PET-OMat-S+D3(BJ) (machine-learned potential) run on Sc₂S₂Se (R3̄m) finished: enthalpy of formation = -1.88 eV/atom
LDA run on Li₄AgCl₅ (R3m) finished: enthalpy of formation = -1.68 eV/atom
r2SCAN run on Ti₂TaMo₃ (Cmmm) finished: enthalpy of formation = -0.07 eV/atom
optB86b-vdW run on B₅P₃Sb₂ (R3m) (remark: doubtful: it includes the strain energy of another functional's geometry) finished: enthalpy of formation = 0.04 eV/atom
MACE-MPA-0+D3(BJ) (machine-learned potential) run on Ba2InO3Cl (P4/nmm) finished: enthalpy of formation = -2.51 eV/atom
r2SCAN run on AgLaPtAu (R3m) finished: enthalpy of formation = -0.69 eV/atom
PET-MAD-S 1.6 (machine-learned potential) run on K2PtF4 (P4/mmm) finished: enthalpy of formation = -2.36 eV/atom
TM run on Ca2CdH6 (Fm-3m) finished: enthalpy of formation = -0.22 eV/atom
r2SCAN run on MnPSe (Pmn21) finished: enthalpy of formation = -0.30 eV/atom
MACE-MPA-0+D3(BJ) (machine-learned potential) run on AsTaO4 (Pnc2) finished: enthalpy of formation = -2.26 eV/atom
PET-OMat-S (machine-learned potential) run on Mg₃Zn₄S₇ (R3m) finished: enthalpy of formation = -1.07 eV/atom
HSE06+D3(BJ) run on ordered YInSe₂.₅S₀.₅ (Cm) finished: enthalpy of formation = -1.40 eV/atom